formula & case & method & remark & transition-state destabilization relative to the clean surface, both energies referenced to the gas (positive = less stable) [eV] \\
\hline
the reaction MoF6* → MoF5* + F* on Mo(110) precovered with 5.3 NH per nm² & 1.12 nm² cell & rev-vdW-DF2 & this method missed its lab check on clean surfaces' barriers; the layer rearranges into a higher form than its reference, and a lower one may exist; DFT didn't follow the whole path; the saddle is mainly another motion than the bond's breaking; the clean surface's value is doubtful & -0.59 \\
reaction Ru(PhEt)(chd)* → Ru(PhEt)* + chd* on Ru(0001) precovered with 10.1 H per nm² & 1.59 nm² cell, PhEt: ethylbenzene, chd: 1,3-cyclohexadiene & RPBE//rev-vdW-DF2 & the search may have missed a lower arrangement of the layer; the clean surface's value is doubtful; only an estimate, as no saddle converged; it binds differently on the clean surface & 1.72 \\
the reaction HCOOH* → HCO* + OH* on Rh(111) precovered with 6.0 CO per nm² & 1.01 nm² cell & r2SCAN+rVV10//rev-vdW-DF2 & the same calculation in rev-vdW-DF2 missed its lab check on clean surfaces' barriers; the barrier may be too high, as the path starts above the reactants' lowest state; the slab's lower magnetic state isn't used; the clean surface's value is doubtful & -0.03 \\